Simulation summary

According to r²SCAN+rVV10, one NO molecule in standard-density a-SiO<sub>2</sub> network prepared by the bond-switch technique (at one cell's bottleneck, in a ring of 9 Si and 9 O atoms, centred 2.1 Å from the nearest atom of the undisturbed glass, closest contact N to O 2.42 Å) (remark: not checked against measurements; the glass is a bond-switching model; the search can miss sites where the gas takes an electron or reacts) has a barrier to permeation (highest point of the easiest path through the glass, relative to the free gas) of 0.64 eV, a barrier to diffusion (highest point of the easiest path through the glass, relative to the lowest site) of 0.99 eV and a zero-point correction to the barrier to permeation of 0.05 eV.
At the r²SCAN ΔSCF level, an O atom (neighbours Ga at 1.82 Å (which has 4 O), Ga at 1.84 Å (5 O), Ga at 2.34 Å (4 O); 2.8 Å from the defect) at an O vacancy (charge 0; the missing O was bonded to 3 Ga; nearest metals Ga at 1.7 Å, Ga at 1.7 Å, Ga at 2.1 Å, Ga at 3.1 Å and Ga at 3.2 Å) in amorphous Ga2O3 (remark: not checked against measurements; a learned potential made the glass) shows a core-level O 1s binding-energy shift (relative to its element's mean in the defect-free film) of -0.82 eV.
At the DFT-LDA level, Y,P-codoped polar orthorhombic HfO<sub>2</sub> (Pca2₁) with 6.25% Y and 6.25% P on the cation sites (fully relaxed, one Hf<sub>28</sub>Y<sub>2</sub>P<sub>2</sub>O<sub>64</sub> SQS, lowest unconstrained polarization switching pathway found for 32 f.u.) (remark: not checked against measurements; the path passes a structure below both polar states) shows a switching barrier of 10.2 meV per formula unit.
According to HSE, a nearest-neighbor Sc<sub>Si</sub>–Sc<sub>Si</sub> pair in 4H-SiC (4H polytype, charge -1, spin 1/2, on the quasi-cubic site of Si and the quasi-cubic site of Si, about C1 symmetry, nucleus: C with 2 Si at 1.81 to 1.82 Å and 2 Sc at 2.09 to 2.12 Å, with the most spin) has an isotropic ¹³C hyperfine coupling a of 40.1 MHz, an axial ¹³C hyperfine coupling b (A∥ = a + 2b) of 54.1 MHz, a net spin on the atom (in its Voronoi cell) of 0.588 electrons, a net s spin on the atom (in its PAW sphere) of 0.016 electrons and a net p spin on the atom (in its PAW sphere) of 0.309 electrons.
At the HSE level, a nearest-neighbor F<sub>O</sub>–W<sub>Hf</sub> pair in ordered Hf<sub>0.5</sub>Zr<sub>0.5</sub>O<sub>2</sub> (space group Pc) (polar orthorhombic phase, Hf and Zr in alternate (001) planes, charge 0, spin 3/2, on the O site with 2 Hf and 1 Zr at a mean 2.11 Å, about C1 symmetry, nucleus: O with 2 Zr at 2.12 to 2.25 Å, 1 W at 2.16 Å and 1 Hf at 2.23 Å, 2.16 Å from the atom with the most spin) shows a net p spin on the atom (in its PAW sphere) of 0.021 electrons.
At the rev-vdW-DF2 level, the band of the Si-N stretch of NH2 bonded to Si (mixed with the motion of the slab's own bonds; the lower in wavenumber of 2 such; one mode per cell) at the reacting site after the step N-H* + Hf(NMe2)4 → N-Hf(NMe2)3* + HNMe2 on (0001) surface of β-Si<sub>3</sub>N<sub>4</sub> bearing 6.0 NH<sub>2</sub> and 6.0 NH per square nanometer (lateral cell size 1.5 nm²) (remark: not checked against measurements; the product may have lower forms; less sure, as it couples to atoms that were held) shows an infrared intensity (per cell, field normal to the surface) of 16 km/mol.
At the r²SCAN+rVV10 level, a short-circuited TaN(111)/Al<sub>0.86</sub>Sc<sub>0.14</sub>N(0001)/TaN(111) capacitor with a wurtzite film and N-terminated electrodes (8-cation-layer monodomain film, minority cations ordered in zigzag chains, sharp interfaces, NaCl-type TaN electrodes strained to the film lattice, layer index increasing in the direction of the polarization) (remark: not checked against measurements; an electrode reconstructed) shows an out-of-plane polar cation-anion offset in cation plane 1 of 0.55 Å, an out-of-plane polar cation-anion offset in cation plane 2 of 0.55 Å, an out-of-plane polar cation-anion offset in cation plane 3 of 0.56 Å, an out-of-plane polar cation-anion offset in cation plane 4 of 0.55 Å, an out-of-plane polar cation-anion offset in cation plane 5 of 0.55 Å and an out-of-plane polar cation-anion offset in cation plane 6 of 0.55 Å.
According to LAK on r²SCAN geometries, a Ga atom (bonded to 4 O; 3.93 Å from the defect) at an O vacancy (charge 0; the missing O was bonded to 2 In, 1 Ga and 1 Zn; nearest metals Zn at 1.7 Å, Ga at 2.0 Å, In at 2.4 Å, In at 2.6 Å and Ga at 3.2 Å) in amorphous In-Ga-Zn oxide (In:Ga:Zn = 4:1:1) (remark: such values missed their lab check; a learned potential made the glass) has a quadrupole coupling C_Q of ⁷¹Ga of 27.9 MHz.
According to G0W0@ωB97X-D3(BJ)//ωB97X-D3(BJ), gaseous SiH2(iBu) (name: dihydrido(isobutyl)silicon) (remark: not checked against measurements) has a binding energy of occupied level 13 (counted from the highest, with levels of like energy grouped) of 17.3 eV, a binding energy of occupied level 14 (counted from the highest, with levels of like energy grouped) of 19.0 eV, a binding energy of occupied level 15 (counted from the highest, with levels of like energy grouped) of 22.3 eV and a binding energy of occupied level 16 (counted from the highest, with levels of like energy grouped) of 25.5 eV.
According to HSE, a Mg<sub>Hf</sub> center in o-HfO<sub>2</sub> (space group Pca2<sub>1</sub>) (charge -1, spin 1/2, about C1 symmetry, nucleus: O with 2 Hf at 1.99 to 2.07 Å and 1 Mg at 2.15 Å, 2.67 Å from the atom with the most spin) (remark: this charge is never the stable one; the electron may be partly the host's own) has an isotropic ¹⁷O hyperfine coupling a of -6.21 MHz, an axial ¹⁷O hyperfine coupling b (A∥ = a + 2b) of -6.40 MHz, a quadrupole coupling eQVzz/h of ¹⁷O of -1.04 MHz, a field-gradient asymmetry η of 0.46, a net spin on the atom (in its Voronoi cell) of 0.035 electrons and a net s spin on the atom (in its PAW sphere) of 0.001 electrons.
According to r²SCAN molecular dynamics, the recoil ejection of N from the surface of free monolayer of h-BN (kick 50° from the outward normal at a random open azimuth to the N atom, which has 3 N-B bonds to the surface and is outermost, 4.06 nm² cell at 0 K) (remark: it probably has to squeeze past another atom) has a threshold recoil energy of 21.1 eV and a ratio of the threshold recoil energy to the frozen-atom removal energy of 1.60.
According to r²SCAN, an O atom (bonded to 1 In and 2 Ga; 3.77 Å from the defect) at interstitial H (charge -1; as a hydroxyl; nearest metals Ga at 2.2 Å, Ga at 2.4 Å, In at 2.7 Å, In at 3.0 Å and Ga at 3.2 Å) in non-crystalline In-Ga oxide of metal composition In:Ga = 1:5 (remark: such values missed their lab check; a learned potential made the glass; metals trap two of the electrons, and in HSE06 such forms are almost never as stable as charge +1; includes a lasting rearrangement of the glass; the sign means little, as η is near 1) has a quadrupole coupling C_Q of ¹⁷O of 4.41 MHz and a field-gradient asymmetry η of 0.91.
According to r²SCAN, a Zn atom (bonded to 4 O; 3.46 Å from the defect) at an O vacancy (charge 0; the missing O was bonded to 1 In and 2 Zn; nearest metals Zn at 1.7 Å, In at 1.8 Å, Zn at 2.3 Å, Zn at 3.4 Å and Zn at 3.5 Å) in amorphous In-Zn oxide (In:Zn = 1:1) (remark: not checked against measurements; a learned potential made the glass; the structure isn't a minimum in HSE06; with the core hole its sign may differ) has an initial-state Zn 1s binding-energy shift (relative to its element's mean in the defect-free film) of 0.38 eV and an initial-state Zn 1s binding-energy shift (relative to the same atom without the defect) of 0.06 eV.
According to r²SCAN, Ru atom migration along the coincidence-matched Cu(111)/TiN(111) heterointerface with Ti-terminated TiN (commensurate 4:3 interface supercell, rotated 30°, TiN strained -2.4%/-2.4%) (remark: this method missed its lab check; an idealized interface; may depend on the cell's width) has a segregation energy from its most stable site in bulk Cu (negative if bound) of -1.01 eV.
According to r²SCAN+rVV10, the band of the bend of GeH bonded to three Ge (2 modes per cell) at the reacting site after the step SiH3CH3(g) → SiH2CH3* + H* (at the two atoms of one dimer (bare Ge and bare Ge)) on clean 2×1-reconstructed Ge(001) surface (lateral cell size 2.6 nm²) (remark: the product may have lower forms) has a harmonic wavenumber of the band's lowest mode of 553 cm-1 and a harmonic wavenumber of the band's highest mode of 559 cm-1.
According to HISS, a dangling bond on a Ga atom bonded to three N, with H added, near the interface of Si<sub>3</sub>N<sub>4</sub> on the polar orientations of GaN (Ga-face GaN(0001)/Si<sub>3</sub>N<sub>4</sub>, interface no. 1, 0.6 Å on the GaN side) (remark: one site in one model; a lower structure may be missing; not checked against measurements) has a binding energy (positive if bound) relative to a free H atom (Fermi level at mid-gap of GaN) of 2.49 eV.